DFT results

When Ta3Os9Si3B2 in P-62m is calculated with r2SCAN meta-GGA, the magnetic moment is 0.00 μB per atom.
We ran HSE06 hybrid DFT on CuIrS₃ in #51 and found that its computed VBM–CBM gap is 0.71 eV.
We ran r2SCAN meta-GGA on Cs₃InSn₄ in #31 and found that its ΔE vs. competing phases is 38 meV atom⁻¹.
When YBiTe₃ in #160 is calculated with rev-vdW-DF2, the cell volume per atom is 34.2 Å³ per atom.
We ran r2SCAN+U on Cs₃Co₂Fe₂O₈ in #3 and found that its magnetic moment is 0.07 μB per atom.
We ran r2SCAN meta-GGA on Ca₃MnFe₂O₈ in #31 and found that its cell volume per atom is 11.6 Å³ per atom.
We ran HSEsol on NaCl-type SrPo and found that its computed VBM–CBM gap is 2.11 eV.
We ran r2SCAN meta-GGA on Rh₂Tl₃ in #140 and found that its cell volume per atom is 20.4 Å³ per atom.
We ran r2SCAN meta-GGA on Dy4Ir7Sn6 in I4mm (remark: 4f moments left out) and found that its magnetic moment is 0.00 μB per atom.
We ran r2SCAN meta-GGA on Rb₂SnTa₂O₇ in #42 and found that its cell volume per atom is 15.3 Å³ per atom.
We ran r2SCAN+D3 on Ta₃SeI₇ in #156 and found that its cell volume per atom is 31.0 Å³ per atom.
When alpha-TiPt is calculated with r2SCAN meta-GGA, the ΔH_f is -1.00 eV atom⁻¹.
We ran r2SCAN+U+rVV10 on MnTaF₈ in #5 (remark: the magnetic order is undecided) and found that its magnetic moment is 0.00 μB per atom.
We ran r2SCAN meta-GGA on Ta₃VC₄ in #166 and found that its maximum on-site magnetic moment is 0.67 μ_B, its J_s is 0.00 T, its magnitude of the spin polarisation P at the Fermi energy is 0.0 % and its energy change from FM to the most stable non-FM ordering is -20 meV per magnetic atom.
We ran DFT (PBE) on TmNi₄B₄ in #86 and found that its calculated density is 7.90 g cm⁻³, its ΔE vs. competing phases is 69 meV atom⁻¹ and its electronic density of states at the Fermi level N(E_F) is 0.50 per eV per atom.
We ran r2SCAN meta-GGA on CsPd4As2 in R-3m and found that its calculated density is 7.68 g cm⁻³, its ΔE vs. competing phases is 42 meV atom⁻¹, its atomisation energy per atom is 3.67 eV atom⁻¹ and its electronic density of states at the Fermi level N(E_F) is 0.59 per eV per atom.